First-principles data

amorphous HfO2 bearing 6.7 OH groups per square nanometer, C atom (bonded to H and 2 C) of intact adsorbed hexafluoroacetylacetone (enol), adsorbed at an areal density of 0.84/nm² | PBEsol ΔSCF on r²SCAN+rVV10 geometries (remark: not checked against measurements; one small patch, and a learned potential made the glass; at best metastable, as a reacted form is lower; a bond of the surface opens) | C 1s core-level shift relative to C bonded to H and 2 C in gas-phase Hhfac -2.35 eV
Ru2Al3 [I4/mmm], antisite disorder, long-range order parameter 0.50, where 1 is ordered and 0 random, atoms at rest, averaged over directions | r²SCAN + Kubo-Greenwood on PBEsol geometries (remark: not checked against measurements; run without spin, though such a defect may be magnetic; a cell changed shape, which a film might not allow) | residual resistivity ρ_0 252 μΩ cm
Cu in place of one Rh atom 4.3 Å below the Al/Rh-terminated RhAl(110) surface | rev-vdW-DF2 (remark: this method missed its lab check on pure metals) | formation energy of substitutional Cu on the Rh site (referenced to the elemental solids) 1.98 eV
dried amorphous SiO2 substrate with exposed, strained silicon sites and 1.4 × 10¹⁴ free OH groups per cm², C atom (bonded to H and 2 C; one of 3 alike) of intact adsorbed pyridine, adsorbed at an areal density of 0.69/nm² | r²SCAN on r²SCAN+rVV10 geometries (remark: one small patch, and a learned potential made the glass; the surface is metastable, as it has a lower form) | atoms-in-molecules (AIM) charge on C in the ground state 0.04 e | range of initial-state C 1s core-level shifts among like atoms (max − min) 0.36 eV